When ordered PbSnS0.5Te0.75Se0.75 (P2/m) is calculated with DFT-PBEsol (remark: doubtful: the cell and its end members may not have kept one structure), the mixing enthalpy with respect to R-3m Pb2Sn2SSe3 and R-3m Pb2Sn2STe3 is 21.51 meV atom⁻¹.